Calculated properties

With optB88-vdW//r²SCAN+rVV10, we obtain for tris(acetylacetonato)iridium adsorbed on a full inhibitor layer of (dimethylamino)trimethylsilane (bound by SiMe3(NMe2) + H* → SiC3H9* + C2H7N; 2.8 per nm²), less one molecule per cell, on amorphous SiO2 with 4.1 OH per nm² (1.45 nm² cell) (remark: not checked against measurements; one patch of a glass that a learned potential made; the slab has a lower form) a molecular E_ads, negative for exothermic adsorption of -1.14 eV.

Calculations on trichloro(cyclopentadienyl)hafnium adsorbed on a full inhibitor layer of acetic acid (bound by AcOH + NH2* → C2H3O2* + NH3; 4.3 per nm²), less one molecule per cell, on amorphous Si3N4 with 4.3 NH2 and 4.3 NH per nm² (1.16 nm² cell) with rev-vdW-DF2//r²SCAN+rVV10 (remark: not checked against measurements; one patch of a glass that a learned potential made; the slab has a lower form) yield a molecular E_ads, negative for exothermic adsorption of -1.17 eV.

With r²SCAN+rVV10, we obtain for MoO2Cl2 adsorbed on a full inhibitor layer of trimethoxy(phenyl)silane (bound by SiPh(OMe)3 → SiC8H11O2* + CH3O*; 1.1 per nm²), less one molecule per cell, on bare TiN(100) (1.78 nm² cell) (remark: not checked against measurements) a molecular E_ads, negative for exothermic adsorption of -5.10 eV.

With r²SCAN+rVV10, we obtain for tetrakis(dimethylamido)hafnium adsorbed on a full inhibitor layer of bis(dimethylamino)dimethylsilane (bound by SiMe2(NMe2)2 → SiC6H17N2* + ½ H2; 1.2 per nm²), less one molecule per cell, on bare Pt(111) slab (1.67 nm² of surface per supercell) (remark: not checked against measurements) a molecular E_ads, negative for exothermic adsorption of -3.46 eV.

With RPBE//r²SCAN+rVV10, we obtain for bis(ethylcyclopentadienyl)ruthenium adsorbed on bare Mo(110) slab (1.12 nm² of surface per supercell) (remark: not checked against measurements; the adsorbed molecule has a nearly broken bond) a molecular E_ads, negative for exothermic adsorption of 0.01 eV.

Calculations on bis(ethylcyclopentadienyl)ruthenium adsorbed on a full inhibitor layer of HCOOH (bound by HCOOH → CHO2* + ½ H2; 7.6 per nm²), less one molecule per cell, on bare Ru(0001) slab (1.57 nm² of surface per supercell) with optB88-vdW//r²SCAN+rVV10 (remark: not checked against measurements) yield a molecular E_ads, negative for exothermic adsorption of -1.00 eV.

With rev-vdW-DF2//r²SCAN+rVV10, we obtain for pentakis(dimethylamido)tantalum adsorbed on bare W(110) slab (1.13 nm² of surface per supercell) (remark: this method missed its lab check on desorption; the adsorbed molecule has a nearly broken bond) a molecular E_ads, negative for exothermic adsorption of -2.05 eV.

With r²SCAN+rVV10, we obtain for CF3C2H4SH adsorbed on bare Cu(111) (0.88 nm² cell) a molecular E_ads, negative for exothermic adsorption of -0.97 eV.